First-principles data

Task: estimate the DFT-r2SCAN result for barium disilicide (P6/mmm).
Answer: wavelength (dip in reflectance) 520 nm and reflectance (dip in reflectance) 22 %

Q: What does DFT-r2SCAN give for Zr2Se (P4/nmm)?
A: The wavelength (dip in reflectance) is 390 nm and the reflectance (dip in reflectance) is 37 %.